compound & symmetry & method & ρ × λ (worst axis) [×10⁻¹⁶ Ω m²] \\
\hline
tetragonal CaY$_{2}$Sn$_{2}$ & P4/mbm & DFT-r2SCAN & 46.2 \\
orthorhombic Hf$_{2}$Zn$_{3}$In$_{3}$ & Pmmm & DFT-r2SCAN & 20.3 \\
tetragonal Mg$_{5}$PdPb & P4/mmm & DFT-r2SCAN & 21.9 \\
Ca2ZnAl7 & P4mm & DFT-r2SCAN & 71.2 \\